Calculated properties

## m-ZrO₂, pair made of a nitrogen-on-oxygen substitution and a niobium-on-zirconium substitution, charge -1, spin 1/2, on the O site with 4 Zr at a mean 2.21 Å, about C1 symmetry, nucleus: Nb with 6 O at 2.03 to 2.28 Å and 1 N at 2.04 Å, part of the defect and with the most spin
DD-PBE0 on HSE06 geometries results
remark: transition-metal guests' couplings missed their lab check; much of the isotropic part may be the PAW potential's error; the PAW potential put a test molecule's isotropic part far off; the orbital term is left out, and may be large
isotropic HFCC of niobium-93: -242 MHz